When CH2C(O)CHC(O)CHO(a) → CH2C(O)CHC(O)CO(a) + H(a) on the Cu(111) facet is calculated with rev-vdW-DF2 (remark: not checked against measurements), the surface reaction energy ΔE, each adsorbate in its own cell is 0.51 eV.

When the aqueous conversion of [Mg(C6H4O2)(H2O)4] (octahedral, singlet, ligand bound by 2 phenolic O) to [Mg(C6H5O2)(OH)(H2O)3] (octahedral, singlet, ligand bound by 1 phenolic O and 1 phenolic OH, protonated at coordinated phenolic O) (balanced by liquid water; ligand, in any protonation state: catecholate) is calculated with ωB97M-V/SMD//B3LYP-D4 with no outer waters (remark: not checked against measurements), the ΔG° at 25 °C is 22.8 kJ mol⁻¹.

We ran optB86b-vdW on r2SCAN geometries on Sn diffusion via vacancies in cubic ruthenium aluminide (RuAl) (space group No. 221) (substituting for Al, as a complex with a vacant Al site) (remark: the same calculation in r2SCAN missed its lab check; a structure wasn't relaxed in its final electronic state; the vacancy wasn't relaxed in its final electronic state) and found that its Q at fixed vacancy concentration is 2.82 eV.

When O on N's site in a stack of amorphous HfO2 between TaN(001) electrodes with 4.8 more O per nm² (4.4 Å deep in the electrode from interface 1, site with 6 Ta nearest neighbours, areal density 8.0×10¹³ cm⁻²) is calculated with DFT (r2SCAN) (remark: one site in one model; not checked against measurements), the formation energy at the metal gate Fermi level, chemical potentials from O2 and N2 molecules is -1.15 eV.

We ran DFT (r2SCAN) on a Zn atom (bonded to 4 O; 2.76 Å from the defect) at interstitial H (charge -1; as H on metal; nearest metals Zn at 1.6 Å, Zn at 1.7 Å, Zn at 2.4 Å, Zn at 2.8 Å and Ga at 3.5 Å) in amorphous Ga-Zn mixed oxide with a molar Ga-to-Zn ratio of 2:1 (remark: such values missed their lab check; a learned potential made the glass; usually not the lowest form at this charge; includes a lasting rearrangement of the glass) and found that its ⁶⁷Zn C_Q is -30.7 MHz and its electric field gradient asymmetry parameter is 0.81.

When tetragonal (P42/nmc) HfO2 with Si on 6.25% of the cation sites and uncompensated vacancies on 1.56% of the O sites (stress-free, one quasi-random Hf30Si2O63 cell) is calculated with r2SCAN+rVV10 (remark: not checked against measurements; the tetragonal cell is distorted, and is tetragonal only on average), the mean optical dielectric constant is 4.80.

When a Ga atom (neighbours O at 1.84, 1.87, 1.88 and 1.92 Å; nearest metal Ga at 2.82 Å; 2.29 Å from the defect) at an O vacancy (charge +2; the missing O was bonded to 1 Ga and 3 Zn; nearest metals Ga at 2.3 Å, Zn at 2.6 Å, Zn at 3.1 Å, Zn at 3.5 Å and Ga at 3.6 Å) in amorphous InGaZnO4 of low density (5.53 g/cm³) is calculated with DFT (r2SCAN) (remark: not checked against measurements; a learned potential made the glass; without the cell's charged background, about 0.2 eV higher per unit of positive charge; with the core hole its sign may differ), the Ga 1s binding energy shift in the initial-state approximation, relative to the Ga mean in the pristine film is 0.77 eV and the initial-state ΔBE(Ga 1s) vs. the same atom without the defect is 0.61 eV.

We ran PBEsol on rescaled r2SCAN geometries on a suspended (112)-oriented film, 1.09 nm in thickness, of tetragonal tantalum phosphide (TaP) (space group No. 109) (10 atomic layers thick, inequivalent surfaces, Ta termination on top, current in the [11-1] direction at 300 K) (remark: not checked against measurements; functionals differ widely on its moments) and found that its width-normalised Sharvin conductance GSh/W is 2.44 G₀/nm, its G_ballistic/A is 0.175 ×10¹⁵ S/m², its (G_bal/A)/(G_bal/A)_bulk is 5.59 and its conductivity relative to bulk at the same constant relaxation time is 2.55.